Relaxed structures from a DFT study of Ta(NtBu)(NEt2)3 adsorbed on fluorinated β-Ga2O3(010), with 2.9 terminal F and 8.7 bridging F per nm²

They can include metastable forms and reference structures, such as a clean host or a free molecule. Learned potentials proposed many of the starting structures, and made any amorphous part.

A slab (C16F48Ga72H39N4O84Ta), relaxed in r2SCAN+rVV10 with the first 72 atoms held:
264
Lattice="14.7104 0 0 -4.4115 14.0154 0 0 0 34" pbc="T T F"
F 13.488 1.44 5
F 4.675 3.244 5.003
F 2.211 6.112 5
F 8.108 7.915 5.003
F 5.643 10.784 5
F -3.169 12.587 5.003
F 7.36 0.002 5.186
F 10.793 4.674 5.186
F -0.485 9.345 5.186
F 9.076 2.338 5.371
F -2.201 7.009 5.371
F 1.232 11.681 5.371
Ga 7.438 1.64 6.223
Ga 10.717 3.036 6.223
Ga 10.871 6.312 6.223
Ga -0.56 7.708 6.223
Ga -0.407 10.984 6.223
Ga 2.873 12.38 6.223
O 5.654 1.234 6.608
F 10.861 1.157 6.645
F 0.913 1.261 6.573
Ga 13.829 2.127 6.566
Ga 4.328 2.552 6.566
F 2.534 3.415 6.571
O 12.501 3.443 6.608
F 7.294 3.521 6.646
F -0.417 5.828 6.645
F 4.346 5.933 6.573
O 9.086 5.906 6.608
Ga 2.551 6.799 6.566
Ga 7.761 7.224 6.566
O 1.223 8.115 6.608
F 5.967 8.087 6.571
F 10.727 8.192 6.646
F 3.016 10.5 6.645
O -2.191 10.578 6.608
F 7.779 10.605 6.573
Ga 5.984 11.471 6.566
Ga -3.517 11.896 6.566
O 4.656 12.787 6.608
F 9.4 12.759 6.571
F -0.55 12.864 6.646
O 8.216 1.153 7.832
O 9.938 3.523 7.832
O 11.649 5.825 7.832
O -1.339 8.194 7.832
O 0.372 10.496 7.832
O 2.094 12.866 7.832
Ga 9.756 0.036 7.893
O 3.457 1.29 7.922
O -0.012 3.388 7.92
Ga 8.399 4.641 7.893
Ga 13.189 4.707 7.893
O 6.89 5.962 7.922
O 3.421 8.059 7.92
Ga -2.879 9.313 7.893
Ga 1.912 9.379 7.893
O 10.323 10.633 7.922
O 6.854 12.731 7.92
Ga 0.554 13.985 7.893
Ga 1.768 0.598 8.054
O 13.315 1.168 8.084
O 4.841 3.509 8.086
Ga 1.677 4.079 8.053
Ga 5.201 5.27 8.054
O 2.037 5.84 8.084
O 8.274 8.181 8.086
Ga 5.11 8.751 8.053
Ga 8.634 9.941 8.054
O 5.47 10.512 8.084
O -3.004 12.853 8.086
Ga 8.543 13.423 8.053
Ga 7.338 1.836 9.301
Ga 10.803 2.848 9.318
Ga 10.803 6.502 9.326
Ga -0.493 7.512 9.323
Ga -0.476 11.178 9.334
Ga 2.947 12.187 9.305
O 10.567 1.031 9.37
O 7.602 3.648 9.375
O -0.725 5.696 9.381
O 11.043 8.316 9.382
O 2.699 10.374 9.369
O -0.247 12.995 9.389
O 5.609 1.151 9.474
O 12.544 3.512 9.475
O 9.064 5.824 9.47
O 1.243 8.197 9.464
O -2.219 10.505 9.476
Ga 6.176 11.532 9.549
O 4.682 12.868 9.456
O 0.98 1.179 9.631
Ga -0.662 2.176 9.574
Ga 4.135 2.483 9.569
O 2.495 3.473 9.577
O 4.394 5.867 9.587
Ga 2.746 6.854 9.554
Ga 7.572 7.16 9.558
O 5.925 8.147 9.583
O 7.818 10.539 9.586
Ga -3.696 11.851 9.572
O 9.351 12.809 9.576
O 8.127 1.158 10.83
O 2.17 12.881 10.83
Ga 9.76 0.153 10.872
O 10.041 3.529 10.864
Ga 8.4 4.526 10.886
Ga -1.494 4.8 10.905
O 11.571 5.816 10.865
O -1.246 8.215 10.863
Ga -2.887 9.209 10.897
Ga 1.896 9.486 10.873
O 0.271 10.521 10.899
Ga 0.514 13.864 10.938
O 3.445 1.195 11.035
O 0.006 3.468 11.004
O 6.902 5.859 10.983
O 3.412 8.15 10.962
O 10.33 10.531 10.985
O 6.837 12.83 10.97
O 13.306 1.291 11.1
O 4.924 3.356 11.081
Ga 1.734 4.156 11.115
Ga 5.163 5.168 11.122
O 1.956 5.973 11.065
O 8.357 8.042 11.077
Ga 5.143 8.829 11.115
Ga 8.592 9.861 11.124
O 5.372 10.646 11.054
O -2.954 12.731 11.11
Ga 8.576 13.506 11.101
Ga 1.696 0.533 11.252
Ga 7.311 1.78 12.34
O 2.679 10.469 12.317
Ga 3.003 12.231 12.31
O 10.444 1.165 12.361
Ga 10.874 2.912 12.388
O 7.704 3.528 12.384
O -0.8 5.848 12.374
Ga 10.773 6.426 12.397
Ga -0.44 7.609 12.396
O 11.136 8.186 12.394
Ga -0.531 11.17 12.442
O 5.657 1.064 12.532
O 12.545 3.631 12.516
O 9.081 5.74 12.536
Ga 2.763 6.981 12.525
Ga 7.546 7.05 12.544
O 1.255 8.287 12.507
Ga 6.163 11.629 12.526
O -0.125 12.912 12.464
O 4.66 12.965 12.48
Ga -0.625 2.251 12.632
Ga 4.107 2.341 12.588
O 2.598 3.51 12.608
O 4.312 5.895 12.588
O 6.006 8.168 12.607
O -2.206 10.422 12.557
O 7.694 10.504 12.604
Ga 10.941 11.732 12.572
O 9.357 12.787 12.591
O 0.934 1.149 12.842
F 12.793 1.22 13.71
F 5.206 3.563 13.745
F 8.132 1.066 13.828
O 6.872 5.795 13.84
F 1.636 5.889 13.801
F 8.647 8.148 13.828
O 3.443 8.222 13.847
Ga 2.142 9.551 13.841
O 10.258 10.438 13.829
F 5.06 10.531 13.794
F 2.138 12.745 13.822
F -2.766 12.793 13.844
Ga 9.897 0.196 13.853
O 0.01 3.57 13.874
F 10.01 3.568 13.869
Ga 8.242 4.513 13.877
Ga -1.318 4.877 13.881
F 11.599 5.76 13.895
F -1.276 8.257 13.891
Ga 11.651 9.19 13.883
F 0.364 10.374 13.86
O 6.78 12.874 13.851
O 3.525 1.117 13.969
Ga 0.522 13.877 14.064
Ga 1.806 4.037 14.187
Ga 5.081 5.434 14.206
Ga 5.226 8.655 14.213
Ga 8.478 10.021 14.208
Ga 8.529 13.284 14.169
Ga 1.79 0.61 14.542
H 6.161 2.09 14.899
F 3.493 4.827 15.068
F 6.832 9.322 15.081
F -0.5 12.633 15.119
F 9.915 13.954 15.081
F 1.917 2.591 15.305
F 5.19 7.055 15.28
F 8.464 11.585 15.261
F 2.519 10.253 15.415
F 10.092 0.75 15.505
F 8.046 3.978 15.531
F -1.018 5.549 15.471
F 11.466 8.695 15.552
H 3.285 13.667 15.629
N 5.707 0.308 15.931
C 6.151 1.743 15.928
H -0.645 10.758 16.087
H 2.194 12.413 16.196
H 10.71 12.551 16.187
H 7.185 1.793 16.259
H -0.275 1.977 16.349
H -2.397 11.918 16.321
C 2.471 13.46 16.324
H 4.259 2.687 16.439
N 1.934 0.015 16.51
H 5.698 3.712 16.588
C 5.311 2.7 16.738
H 0.776 10.095 16.83
C -3.083 12.653 16.75
H -1.219 8.631 17.068
C -0.208 10.518 17.052
Ta -0.396 13.568 17.094
C -0.083 1.474 17.296
H 13.929 0.644 17.393
H 2.009 1.917 17.379
C 1.365 1.047 17.454
C -1.074 9.473 17.745
C 2.98 13.704 17.733
H 5.378 2.472 17.797
N -0.014 11.773 17.817
H 7.712 0.72 17.885
H 3.854 13.07 17.897
H -2.062 9.862 17.989
H -0.298 2.189 18.095
H 10.986 11.276 18.224
C -3.368 12.307 18.205
H 1.508 0.65 18.457
H 2.233 13.463 18.488
N 4.072 0.447 18.63
H 2.512 11.065 18.552
H 10.555 12.929 18.63
H -0.619 9.093 18.66
H -2.485 12.365 18.845
H 1.57 9.617 18.899
H 3.955 3.134 19.115
C 1.746 10.648 19.206
C 0.477 11.493 19.173
H 2.388 2.452 19.563
H 0.669 12.448 19.653
H 6.119 1.806 19.771
C 3.44 2.504 19.839
H -0.308 10.994 19.757
C 4.062 1.1 19.919
H 2.137 10.628 20.226
C 5.497 1.221 20.45
H 2.198 0.171 20.55
H 5.957 0.238 20.568
H 3.508 2.985 20.817
C 3.227 0.265 20.902
H -0.771 13.279 21.022
H 5.494 1.714 21.424
H 3.208 0.75 21.88

A slab (C16F48Ga72H39N4O84Ta), relaxed in r2SCAN+rVV10 with the first 72 atoms held:
264
Lattice="14.7104 0 0 -4.4115 14.0154 0 0 0 34" pbc="T T F"
F 13.488 1.44 5
F 4.675 3.244 5.003
F 2.211 6.112 5
F 8.108 7.915 5.003
F 5.643 10.784 5
F -3.169 12.587 5.003
F 7.36 0.002 5.186
F 10.793 4.674 5.186
F -0.485 9.345 5.186
F 9.076 2.338 5.371
F -2.201 7.009 5.371
F 1.232 11.681 5.371
Ga 7.438 1.64 6.223
Ga 10.717 3.036 6.223
Ga 10.871 6.312 6.223
Ga -0.56 7.708 6.223
Ga -0.407 10.984 6.223
Ga 2.873 12.38 6.223
O 5.654 1.234 6.608
F 10.861 1.157 6.645
F 0.913 1.261 6.573
Ga 13.829 2.127 6.566
Ga 4.328 2.552 6.566
F 2.534 3.415 6.571
O 12.501 3.443 6.608
F 7.294 3.521 6.646
F -0.417 5.828 6.645
F 4.346 5.933 6.573
O 9.086 5.906 6.608
Ga 2.551 6.799 6.566
Ga 7.761 7.224 6.566
O 1.223 8.115 6.608
F 5.967 8.087 6.571
F 10.727 8.192 6.646
F 3.016 10.5 6.645
O -2.191 10.578 6.608
F 7.779 10.605 6.573
Ga 5.984 11.471 6.566
Ga -3.517 11.896 6.566
O 4.656 12.787 6.608
F 9.4 12.759 6.571
F -0.55 12.864 6.646
O 8.216 1.153 7.832
O 9.938 3.523 7.832
O 11.649 5.825 7.832
O -1.339 8.194 7.832
O 0.372 10.496 7.832
O 2.094 12.866 7.832
Ga 9.756 0.036 7.893
O 3.457 1.29 7.922
O -0.012 3.388 7.92
Ga 8.399 4.641 7.893
Ga 13.189 4.707 7.893
O 6.89 5.962 7.922
O 3.421 8.059 7.92
Ga -2.879 9.313 7.893
Ga 1.912 9.379 7.893
O 10.323 10.633 7.922
O 6.854 12.731 7.92
Ga 0.554 13.985 7.893
Ga 1.768 0.598 8.054
O 13.315 1.168 8.084
O 4.841 3.509 8.086
Ga 1.677 4.079 8.053
Ga 5.201 5.27 8.054
O 2.037 5.84 8.084
O 8.274 8.181 8.086
Ga 5.11 8.751 8.053
Ga 8.634 9.941 8.054
O 5.47 10.512 8.084
O -3.004 12.853 8.086
Ga 8.543 13.423 8.053
Ga 7.338 1.834 9.303
Ga 10.804 2.848 9.317
Ga 10.803 6.503 9.325
Ga -0.493 7.512 9.324
Ga -0.475 11.178 9.335
Ga 2.947 12.186 9.303
O 10.565 1.031 9.371
O 7.602 3.647 9.374
O -0.725 5.697 9.381
O 11.043 8.318 9.38
O 2.7 10.373 9.369
O -0.249 12.995 9.388
O 5.609 1.15 9.475
O 12.545 3.511 9.474
O 9.065 5.824 9.469
O 1.244 8.196 9.465
O -2.219 10.507 9.477
O 4.681 12.868 9.458
O 0.98 1.178 9.633
Ga -0.662 2.175 9.574
Ga 4.136 2.481 9.568
O 2.496 3.472 9.576
O 4.394 5.867 9.586
Ga 2.746 6.854 9.553
Ga 7.571 7.161 9.557
O 5.924 8.148 9.583
O 7.817 10.54 9.587
Ga 6.175 11.533 9.551
Ga -3.696 11.853 9.574
O 9.35 12.811 9.578
O 8.123 1.156 10.834
O 2.168 12.88 10.827
Ga 9.758 0.155 10.874
O 10.042 3.528 10.862
Ga 8.402 4.527 10.882
Ga -1.495 4.8 10.904
O 11.571 5.815 10.862
O -1.246 8.217 10.863
Ga -2.886 9.212 10.894
Ga 1.895 9.486 10.873
O 0.272 10.522 10.9
Ga 0.509 13.86 10.94
O 3.445 1.197 11.031
O 0.006 3.468 11.004
O 6.903 5.86 10.979
O 3.412 8.148 10.963
O 10.329 10.533 10.986
O 6.835 12.831 10.974
O 13.302 1.291 11.1
O 4.927 3.355 11.08
Ga 1.735 4.153 11.114
Ga 5.166 5.167 11.117
O 1.959 5.969 11.064
O 8.358 8.043 11.075
Ga 5.143 8.829 11.116
Ga 8.591 9.862 11.124
O 5.372 10.648 11.057
O -2.955 12.732 11.114
Ga 8.575 13.505 11.104
Ga 1.696 0.535 11.257
Ga 7.305 1.784 12.344
O 2.684 10.468 12.317
Ga 3.001 12.231 12.306
O 10.438 1.168 12.366
Ga 10.868 2.915 12.39
O 7.706 3.53 12.376
O -0.806 5.852 12.373
Ga 10.771 6.425 12.393
Ga -0.442 7.612 12.397
O 11.133 8.185 12.383
Ga -0.533 11.176 12.443
O 5.654 1.066 12.543
O 12.54 3.632 12.515
O 9.081 5.739 12.532
Ga 2.765 6.973 12.525
Ga 7.549 7.049 12.541
O 1.256 8.283 12.505
Ga 6.163 11.63 12.531
O -0.133 12.919 12.465
O 4.656 12.966 12.489
Ga -0.629 2.249 12.632
Ga 4.112 2.339 12.583
O 2.6 3.505 12.608
O 4.315 5.882 12.588
O 6.006 8.164 12.605
O -2.207 10.422 12.559
O 7.694 10.504 12.606
Ga 10.941 11.733 12.575
O 9.357 12.79 12.597
O 0.926 1.146 12.845
F 12.792 1.219 13.713
F 8.125 1.085 13.839
F 5.247 3.532 13.761
O 6.877 5.795 13.838
F 1.626 5.887 13.793
F 8.649 8.148 13.823
O 3.445 8.214 13.844
Ga 2.144 9.543 13.835
F 0.37 10.37 13.849
O 10.258 10.44 13.832
F 5.063 10.523 13.797
F 2.119 12.763 13.801
Ga 9.893 0.197 13.857
O 3.508 1.105 13.95
O 0.001 3.575 13.868
F 10.007 3.573 13.874
Ga 8.236 4.506 13.874
Ga -1.325 4.881 13.878
F 11.595 5.762 13.893
F -1.281 8.262 13.894
Ga 11.641 9.182 13.875
F -2.777 12.79 13.861
O 6.781 12.876 13.853
Ga 0.52 13.894 14.084
Ga 1.794 4.032 14.179
Ga 5.09 5.411 14.199
Ga 5.228 8.643 14.212
Ga 8.478 10.019 14.21
Ga 8.531 13.287 14.176
Ga 1.784 0.605 14.555
F 3.479 4.82 15.042
F 6.832 9.313 15.082
F -0.488 12.605 15.099
F 9.913 13.962 15.099
F 1.876 2.571 15.291
F 5.185 7.037 15.274
F 8.464 11.585 15.263
F 2.516 10.235 15.416
F 10.097 0.75 15.507
H 6.724 2.011 15.527
F 7.999 3.937 15.514
F -1.02 5.554 15.468
F 11.403 8.629 15.521
H 4.224 2.573 15.633
H 3.282 13.685 15.576
N 5.703 0.227 16.02
H -0.799 10.662 16.021
H 2.239 12.351 16.054
C 6.063 1.646 16.314
H -2.441 11.908 16.302
H 10.683 12.592 16.264
C 2.507 13.38 16.279
H -0.239 1.954 16.428
N 1.969 0 16.53
C 4.879 2.566 16.493
H 0.648 9.922 16.634
H 5.246 3.582 16.659
C -3.078 12.657 16.781
C -0.302 10.368 16.943
H -1.365 8.511 16.974
Ta -0.384 13.42 17.12
H 6.651 1.662 17.232
C -0.018 1.452 17.369
H 2.074 1.912 17.377
H 4.298 2.289 17.371
H 14.008 0.612 17.477
C 1.438 1.038 17.487
C -1.149 9.327 17.663
N -0.002 11.585 17.734
H 3.859 12.669 17.745
C 3.102 13.453 17.675
H 8.02 0.381 17.873
H -2.105 9.736 17.989
H -0.224 2.16 18.175
C -3.3 12.293 18.244
H 2.525 10.775 18.282
H 11.031 11.271 18.266
H 1.617 0.653 18.489
H -0.642 8.906 18.531
H 2.36 13.278 18.453
H 1.565 9.343 18.639
N 4.183 0.229 18.69
H -4.05 12.929 18.714
H -2.39 12.32 18.846
C 1.793 10.355 18.973
C 0.55 11.236 19.05
H 4.503 2.909 19.369
H 2.814 2.404 19.549
H 0.795 12.164 19.557
H -0.217 10.735 19.655
H 6.378 1.304 19.834
C 4.264 0.835 19.997
C 3.818 2.304 19.963
H 2.25 10.284 19.962
C 5.706 0.785 20.519
H 2.304 0.129 20.625
H 1.644 13.774 20.633
C 3.343 0.06 20.952
H 3.808 2.706 20.978
H -0.79 13.021 20.988
H 5.764 1.272 21.494
H 3.412 0.472 21.961

The free adsorbate (C16H39N4Ta), relaxed in r2SCAN+rVV10:
60
C16H39N4Ta
Ta 0.02 -0.043 -0.139
C 1.565 2.522 2.471
C 0.162 1.906 2.409
C -0.102 1.095 3.684
C -0.887 3.02 2.292
N 0.076 1.039 1.27
H 2.317 1.734 2.544
H 1.665 3.182 3.336
H 1.764 3.101 1.567
H -0.063 1.737 4.568
H 0.646 0.308 3.795
H -1.086 0.627 3.634
H -1.889 2.591 2.233
H -0.716 3.614 1.393
H -0.844 3.685 3.159
C 2.415 -3.131 1.561
C 1.178 -2.254 1.722
N 0.558 -1.868 0.46
C 0.131 -2.978 -0.386
C -0.901 -3.898 0.255
H 2.173 -4.108 1.138
H 2.88 -3.302 2.534
H 3.147 -2.651 0.91
H 1.452 -1.333 2.238
H 0.453 -2.768 2.37
H 0.998 -3.566 -0.72
H -0.306 -2.561 -1.304
H -1.239 -4.65 -0.46
H -1.765 -3.321 0.59
H -0.488 -4.425 1.117
C -3.011 -1.646 -2.361
C -2.062 -0.46 -2.211
N -1.855 -0.029 -0.832
C -3.016 0.592 -0.206
C -3.3 2.002 -0.714
H -3.064 -1.963 -3.405
H -4.023 -1.392 -2.044
H -2.674 -2.491 -1.758
H -2.418 0.375 -2.831
H -1.087 -0.731 -2.638
H -3.905 -0.037 -0.347
H -2.834 0.629 0.869
H -3.521 2.014 -1.783
H -4.16 2.433 -0.195
H -2.434 2.643 -0.537
C 0.81 3.039 -1.553
C 1.842 1.942 -1.755
N 1.279 0.612 -1.555
C 1.898 -0.407 -2.393
C 3.35 -0.705 -2.035
H 1.258 4.024 -1.701
H 0.404 2.994 -0.541
H -0.017 2.92 -2.256
H 2.698 2.118 -1.089
H 2.233 2.004 -2.781
H 1.323 -1.339 -2.313
H 1.831 -0.102 -3.449
H 3.754 -1.495 -2.672
H 3.975 0.181 -2.159
H 3.417 -1.026 -0.994
